Simulation summary

At the ωB97M-V//ωB97X-D3(BJ) level, the gas-phase ion-pair formation e⁻ + AlMe2(PH3) → AlMe2⁻ + PH3⁺ + e⁻ (remark: not checked against measurements) shows a 0 K thermochemical threshold energy of 9.24 eV.
According to r2SCAN, an O atom (bonded to 2 In and 1 Ga; to 2 In and 2 Ga without the defect; 3.73 Å from the defect) at interstitial H (charge -1; as a hydroxyl; nearest metals Ga at 2.4 Å, Zn at 2.7 Å, Ga at 2.8 Å, Zn at 2.8 Å and Zn at 3.0 Å) in amorphous In-Ga-Zn-O (In:Ga:Zn = 3:1:1) (remark: not checked against measurements; a learned potential made the glass; it may ionize in a larger cell; metals trap two of the electrons, and in HSE06 such forms are almost never as stable as charge +1; includes a lasting rearrangement of the glass; without the cell's charged background, about 0.2 eV higher per unit of positive charge; with the core hole its sign may differ) has an initial-state oxygen 1s core-electron binding energy minus its mean value in the film without defects of 0.13 eV and a change in the atom's initial-state O 1s binding energy on introducing the defect of -0.04 eV.
According to optB88-vdW//rev-vdW-DF2, Ir(cyclo[CCHCHCHCH])(CO)2 adsorbed on Al/Ir-terminated IrAl(110) (remark: the same calculation in rev-vdW-DF2 missed its lab check) has a formation energy referenced to solid Ir and gas-phase CH4, H2O and H2 of 7.72 eV.
At the harmonic transition-state theory on rev-vdW-DF2 level, the AlH(CH3)2Cl* + Rh(PF3)2* → Al(CH3)2Cl* + RhH(PF3)2* step on the (110) surface of RhAl with mixed Al/Rh termination (remark: this method missed its lab check on barriers; a bond is so stretched that an adsorbate may be little more than its pieces; the barrier may be far too high, as the path may not begin at the reactant's lowest pose; only an estimate, as no saddle converged) shows a log10 of the forward rate constant in s⁻¹ at 200 °C, per site at unit coverages of -3.2, a log10 of the forward rate constant in s⁻¹ at 300 °C, per site at unit coverages of -0.7 and a log10 of the forward rate constant in s⁻¹ at 400 °C, per site at unit coverages of 1.2.